Calculated properties

Ta₂WSi₆ in C222, orthorhombic
functional: DFT (PBEsol)
ΔEf: -0.51 eV/atom

ordered CdSe₀.₂Te₀.₈ in Imm2, orthorhombic
functional: PBEsol+D3(BJ)
ΔEf: -0.27 eV/atom

InSe in F4̄3m, cubic
functional: r2SCAN+D3(BJ)
ΔEf: -0.32 eV/atom
measured: InSe (rhombohedral, R3m): formation enthalpy = -118 kJ/mol (298 K)

CaZnSiTe₄ in I4̄, tetragonal
functional: SevenNet-0 (machine-learned potential)
ΔEf: -0.53 eV/atom

Hf₃MoCN₃ in Amm2, orthorhombic
functional: vdW-DF3-opt1
remark: doubtful: it includes the strain energy of another functional's geometry
ΔEf: -1.46 eV/atom

Sc₃In₃GaN₇ in R3m, rhombohedral
functional: DFT-LDA
remark: doubtful: it includes the strain energy of another functional's geometry
ΔEf: -1.05 eV/atom

Sc₅AlN₆ in P2/m, monoclinic
functional: r2SCAN meta-GGA
ΔEf: -2.01 eV/atom

GaGe₂Bi in I4̄2d, tetragonal
functional: r2SCAN meta-GGA
ΔEf: 0.09 eV/atom

Ta₂W₄Ti in R3̄m, rhombohedral
functional: HSE06 hybrid DFT
ΔEf: -0.02 eV/atom

MgZrZn₂ in P4/mmm, tetragonal
functional: DFT-LDA
remark: doubtful: it includes the strain energy of another functional's geometry
ΔEf: -0.20 eV/atom

ZnPb2SnTe4 in P2/m
functional: DFT (PBEsol)
ΔEf: -0.26 eV/atom

VNbP₂ in P3̄m1, trigonal
functional: RPA@r2SCAN
ΔEf: -0.92 eV/atom